- Nb(110) + 3.3 F/nm² (adsorbed on the bare surface), 0.92 nm² cell: r2SCAN+rVV10 (remark: from a provisional projection) mean F-Nb ICOHP for added F bonded to 3 Nb -2.11 eV, mean F-Nb bond order (ICOBI) for added F bonded to 3 Nb 0.22
- amorphous InGaZnO4 with a surface OH density of 6.9 nm⁻², reaction OH* + NH3 → NH2* + H2O (surface group's replacement), 1.16 nm² cell: RPBE//r2SCAN+rVV10 (remark: not checked against measurements; one patch of a glass that a learned potential made) adsorption energy E_ads of the reactant (negative = exothermic) -0.42 eV, reaction energy after byproduct desorption, relative to the separated reactants 0.27 eV, reaction energy from isolated reactants to adsorbed products (before desorption) -0.07 eV, energy change on desorption of the product molecule (adsorbed → gas) 0.34 eV